{"formula": "m-zirconia", "case": "C interstitial (C_i), charge +3, spin 1/2, about C1 symmetry, nucleus: Zr with 7 O at 2.03 to 2.25 Å and 1 C at 2.65 Å, 2.65 Å from the atom with the most spin", "xc": "r2SCAN on HSE06 geometries", "remark": "this charge is never the stable one; the isotropic part is numerically unsure by about 3 MHz; the isotropic part lacks core polarization; in a test radical the isotropic part was over 25% off the all-electron value", "isotropic ⁹¹Zr hyperfine coupling a [MHz]": -8.46}
{"formula": "HfZrO4 (HZO)", "sg": "Pc, No. 7", "case": "substitutional Ti impurity at the Hf site (Ti_Hf), polar orthorhombic phase, Hf and Zr in alternate (001) planes, charge +2, spin 1, about C1 symmetry, nucleus: Zr with 7 O at 2.10 to 2.23 Å, 2.19 Å from the atom with the most spin", "xc": "DD-PBE0 on HSE06 geometries", "remark": "hardly checked against measurements for such a metal; a lower, rearranged state exists; the isotropic part is numerically unsure by about 3 MHz; the isotropic part lacks core polarization", "isotropic ⁹¹Zr hyperfine coupling a [MHz]": 5.72}